r2SCAN+rVV10 gives single Sc atom on freestanding pristine monolayer ZrS<sub>2</sub> in the 1T phase (at the site where it adsorbs) (remark: this method missed its lab check) a d<sub>⊥</sub> from the sheet mid-plane of 2.56 Å.

r2SCAN+rVV10 gives platinum adatom on freestanding polycrystalline-type graphene with a 21.8° tilt grain boundary of pentagon-heptagon (5-7) dislocations (TS for passing through the sheet) a d<sub>⊥</sub> from the sheet mid-plane of 0.15 Å, a Bader charge of Pt of 0.55 e, a distance of closest approach between Pt and C atoms of 1.93 Å and a deformation energy of the sheet of 11.89 eV.

r2SCAN+rVV10 gives one Ga atom on free-standing graphene with a Stone-Wales defect (TS for passing through the sheet) a d<sub>⊥</sub> from the sheet mid-plane of 1.57 Å, a Bader charge of Ga of 0.76 e, a local magnetic moment on the Ga atom from Hirshfeld partitioning of 0.16 μB, a total magnetization of 1 μB, a distance of closest approach between Ga and C atoms of 2.01 Å and a deformation energy of the sheet of 7.23 eV.

r2SCAN+rVV10 predicts that a single Li adatom on suspended graphene with one C vacancy, biaxially stretched by 4% (at the site where it adsorbs) (remark: this method missed its lab check) has a d<sub>⊥</sub> from the sheet mid-plane of 1.36 Å.

r2SCAN+rVV10 predicts that an isolated Sr atom on unsupported graphene with a divacancy whose rim has 4 C sites occupied by O (at the site where it adsorbs) (remark: this method missed its lab check) has a d<sub>⊥</sub> from the sheet mid-plane of 1.20 Å.

r2SCAN+rVV10 predicts that one Co atom on unsupported monolayer h-BN with a di-vacancy defect (TS for passing through the sheet) has a d<sub>⊥</sub> from the sheet mid-plane of 0.03 Å, a Bader charge of Co of 0.84 e, a local magnetic moment on the Co atom from Hirshfeld partitioning of 2.29 μB, a total magnetization of 3 μB, a distance of closest approach between Co and N atoms of 1.84 Å and a distance of closest approach between Co and B atoms of 2.09 Å.